- Mo<sub>3</sub>N<sub>2</sub> in R-3m, No. 166: r²SCAN energy of formation -0.43 eV per atom
- U4Os7Si6 in Im-3m, no spin: r²SCAN energy of formation -0.57 eV per atom